Calculated properties

## In2AlAs3 in I-4m2, Si on Al's site, in the growth that favours it most
r2SCAN+rVV10 with HSE06 band edges results
formation energy with Fermi level at valence band top (charge +1): -0.21 eV
formation energy with Fermi level at valence band top (charge 0): 0.90 eV

## Ba2Ag2CoO2Se2 in I4/mmm, (105) surface, ending in half a plane of O over Ag
r2SCAN meta-GGA results
calculated gap at face: 0.81 eV

## Ga4AsP3 in P-43m, #215
r2SCAN meta-GGA results
calculated least direct gap: 1.57 eV

## YInF6 in Fm-3m, #225, sulfur-for-fluorine substitution (SF)
r2SCAN with HSE06 band edges results
remark: further charges may be stable
emission width at 300 K (hole capture at charge -1): 0.73 eV

## (010)-oriented Ge7Si25 surface in P1, #1, top layer Ge2Si6, then Ge2Si6 and GeSi7, from the bulk band edges
HSE06 hybrid DFT results
ionization energy: 5.17 eV

## (001)-oriented KOH surface in P2_1/c, #14, top layer H, then O, from the bulk band edges
r2SCAN meta-GGA results
ionization energy: 4.62 eV

## SrGa2O4 in P21/c
r2SCAN meta-GGA results
energy above hull: 0.0 meV/atom
cohesive energy: 5.15 eV/atom
density: 4.81 g/cm³

## Ca3Al2P4 in C2/c, #15, aluminum vacancy (VAl), growth conditions most conducive to defect formation
r2SCAN with HSE06 band edges results
remark: further charges may be stable
formation energy with Fermi level in mid gap: 2.01 eV

## cotunnite HfO2 in Pnma, #62, hafnium interstitial (Hf_i), growth conditions most conducive to defect formation
r2SCAN with HSE06 band edges results
remark: further charges may be stable
formation energy with Fermi level at valence band top (charge +4): -4.22 eV
formation energy with Fermi level at valence band top (charge +3): -1.64 eV
formation energy with Fermi level at valence band top (charge +2): 1.29 eV

## (10-12)-oriented InSiSe3 surface in P-31m, #162, top layer Se, then Se, InSi, Se and Se
r2SCAN+rVV10 results
outer atoms move out from slab middle (Se): -0.05 Å

## InGeS3 in P-31m, #162, arsenic-for-sulfur substitution (AsS), growth conditions most conducive to defect formation
r2SCAN+rVV10 with HSE06 band edges results
formation energy with Fermi level in mid gap: 1.33 eV

## zinc-blende AlAs, hydrogen-carbon pair (H_i–C_As)
HSE06 hybrid DFT results
net spin moment (charge 0): 0 μB
net spin moment (charge -2): 0 μB